{"formula": "chalcopyrite LiInSe2", "sg": "I-42d", "expt.": "LiInSe2 (orthorhombic, Pna21): band gap 2.86 eV (direct)", "xc": "PBE+U", "theoretical direct gap E_g,dir [eV]": 1.708}